DFT results

Cd<sub>3</sub>Zn<sub>5</sub>S<sub>6</sub>Te<sub>2</sub> [P3m1], -0.8% biaxial strain parallel to (0001) by Stillinger-Weber (force field) -> volume 23.6 Å³/atom
C<sub>7</sub>Br<sub>9</sub>N [Fdd2] by PET-OMAD-S+D3(BJ) (machine-learned potential) (remark: without LO-TO splitting) -> highest zone-center phonon frequency 1523 cm-1
SnGeSe<sub>2</sub> [Pm], +0.75% [010] uniaxial strain by r2SCAN+rVV10 -> volume 25.5 Å³/atom
MgZn<sub>2</sub>Cl<sub>6</sub> [C2/m], (001) biaxial strain, ε<sub>∥</sub> = -2.25%, ε<sub>⊥</sub> = 0 by HSE06+BSE -> binding energy of the lowest direct exciton 1.016 eV, refractive index at 589 nm with excitons 1.983
Au<sub>2</sub>Pb<sub>3</sub> [P6<sub>3</sub>/mmc] by DFT (PBEsol) -> density of states within about 0.2 eV of the Fermi level 0.494 states/eV per atom
Na<sub>2</sub>SnSeTe [P2<sub>1</sub>/m] by DFT (r2SCAN) -> calculated smallest direct gap 1.350 eV
WZrSe<sub>4</sub> [Cmm2] by rSCAN -> density of states within about 0.2 eV of the Fermi level 0.445 states/eV per atom
MgGeZnSe<sub>3</sub> [P3m1] by TM (remark: doubtful: the cell isn't fully relaxed) -> formation energy -0.61 eV/atom
W<sub>2</sub>Re<sub>2</sub>Se<sub>5</sub>Te<sub>3</sub> [P3m1] by rev-vdW-DF2 -> volume 22.1 Å³/atom
Pb<sub>3</sub>Te<sub>2</sub>Br<sub>2</sub> [C2/m] by DFT (r2SCAN) -> transverse speed of sound in a polycrystal 1.133 km/s, elastic Debye temperature 111.3 K
MgHf<sub>2</sub>Ni<sub>9</sub> [P4/mmm] by DFT (PBEsol) -> volume 12.1 Å³/atom
Cr<sub>5</sub>Al<sub>2</sub>CN<sub>2</sub> [R-3m] by DFT (r2SCAN) (remark: not the ground state) -> formation energy -0.35 eV/atom